a free-standing (112) film of 8 cation layers cut from tetragonal (P42/nmc) ZrO2 (indexed on a 3.6 × 3.6 × 5.2 Å cell, with 3 H2O taken up on each face per 37 Å² cell) was studied in r2SCAN+rVV10 (remark: not checked against measurements; it may have no barrier to the lower form; only metastable), where its mean metal–ligand bond distance ⟨d⟩ in metal layer 1 numbered from the surface and averaged over the two faces equals 2.098 Å, its mean metal–ligand bond distance ⟨d⟩ in metal layer 2 numbered from the surface and averaged over the two faces equals 2.143 Å, its mean metal–ligand bond distance ⟨d⟩ in metal layer 3 numbered from the surface and averaged over the two faces equals 2.144 Å and its mean metal–ligand bond distance ⟨d⟩ in metal layer 4 numbered from the surface and averaged over the two faces equals 2.146 Å.
Within r2SCAN+rVV10, a freestanding Hf0.5Zr0.5O2 membrane with (-101) faces and 8 cation layers, derived from the monoclinic P21/c polymorph (alternating Hf/Zr planes, 3 extra O in peroxide form per face per 35 Å² cell) (remark: not checked against measurements) is found to have a mean metal–ligand bond distance ⟨d⟩ in metal layer 1 numbered from the surface and averaged over the two faces of 2.147 Å, a mean metal–ligand bond distance ⟨d⟩ in metal layer 2 numbered from the surface and averaged over the two faces of 2.143 Å, a mean metal–ligand bond distance ⟨d⟩ in metal layer 3 numbered from the surface and averaged over the two faces of 2.132 Å and a mean metal–ligand bond distance ⟨d⟩ in metal layer 4 numbered from the surface and averaged over the two faces of 2.134 Å.
Within r2SCAN+rVV10, a substrate-free HfO2 film with a thickness of 6 cation layers, cut parallel to the (110) plane of the polar Pca21 crystal (bulk polarization along c, pristine surfaces) (remark: not checked against measurements) is found to have a mean metal–ligand bond distance ⟨d⟩ in metal layer 1 numbered from the surface and averaged over the two faces of 2.060 Å, a mean metal–ligand bond distance ⟨d⟩ in metal layer 2 numbered from the surface and averaged over the two faces of 2.125 Å and a mean metal–ligand bond distance ⟨d⟩ in metal layer 3 numbered from the surface and averaged over the two faces of 2.127 Å.